DFT results

When the (11-20) surface of CoPd [R-3m] (9.4 Å film) is calculated with optB86b-vdW, the work function is 4.67 eV.